Calculated properties

Crystal, System, Functional, Remark, Result
Cl substituting for Al at the Σ5 (210)[001] symmetric tilt grain boundary in CsCl-type NiAl, one solute atom per 0.73 nm², r²SCAN, not checked against measurements, "ΔE_seg for the lowest-energy segregation site, bulk NiAl substitutional reference (negative = attractive) -2.09 eV"
Ni substituting for Al at the coincidence interface of NiAl(110) with O-terminated α-quartz SiO2(0001), "one antisite atom per 1.74 nm², matched at 15:8 surface cells, rotated by 30°, SiO2 strained by 2.9% and 0.8%", RPBE, "not checked against measurements; an idealized interface, with no sites tried inside the SiO2; the partner has distorted", "ΔE_seg for the lowest-energy segregation site, bulk NiAl substitutional reference (negative = attractive) -0.26 eV"
Ni substituting for Al at the coincidence interface of NiAl(110) with Si-terminated 3C-SiC(111), "one antisite atom per 1.16 nm², matched at 10:14 surface cells, rotated by 10.9°, SiC strained by 1.4% and -0.6%", RPBE, "not checked against measurements; an idealized interface, with no sites tried inside the SiC", "ΔE_seg for the lowest-energy segregation site, bulk NiAl substitutional reference (negative = attractive) -0.33 eV"
S substituting for Al at the coincidence interface of NiAl(110) with bcc Ta(110), "one solute atom per 0.70 nm², with Ta strained 0.1% and 0.1% to fit a 2:3 surface-cell match at 0° rotation", PBEsol, "not checked against measurements; an idealized interface, with no sites tried inside the Ta; the solute relaxes over 1 Å off that site", "ΔE_seg for the lowest-energy segregation site, bulk NiAl substitutional reference (negative = attractive) -1.54 eV"
S substituting for Al at the metastable form of the coincidence interface of NiAl(110) with N-terminated wurtzite AlN(000-1), "substituting on the most open Al site, one solute atom per 0.93 nm², matched at 8:11 surface cells, rotated by 12.4°, AlN strained by 3.7% and -2.7%", r²SCAN, "not checked against measurements; an idealized interface, with no sites tried inside the AlN; the clean interface may be only metastable", "solute segregation energy, referenced to a substitutional site in bulk NiAl (negative values favour segregation) -1.64 eV"
Cl substituting for Ni at the coincidence interface of NiAl(110) with Ta-terminated WC-type TaN(0001), "substituting on the most compressed Ni site, one solute atom per 1.51 nm², matched at 13:20 surface cells, rotated by 16.1°, TaN strained by 1.5% and -0.6%", r²SCAN, "not checked against measurements; an idealized interface, with no sites tried inside the TaN", "solute segregation energy, referenced to a substitutional site in bulk NiAl (negative values favour segregation) 0.16 eV"
phosphorus substituted for nickel at the coincidence-site-lattice (CSL) interface of NiAl(110) and Ru(0001), "one solute atom per 0.93 nm², with Ru strained -0.2% and -2.2% to fit a 8:15 surface-cell match at 30° rotation", RPBE, "not checked against measurements; an idealized interface, with no sites tried inside the Ru", "ΔE_seg for the lowest-energy segregation site, bulk NiAl substitutional reference (negative = attractive) -2.03 eV"
S substituting for Al at the coincidence interface of NiAl(110) with two sheets of graphene, "substituting on the most open Al site, one solute atom per 1.04 nm², matched at 9:20 surface cells, rotated by 30°, graphene strained by 0.8% and -1.2%", r²SCAN+rVV10, "not checked against measurements; an idealized interface, with no sites tried inside the graphene", "solute segregation energy, referenced to a substitutional site in bulk NiAl (negative values favour segregation) -2.02 eV"